{"formula": "Ag2S2Se2SnZn", "sg": "No. 1", "xc": "r2SCAN+rVV10", "net magnetization [μB/atom]": 0.00}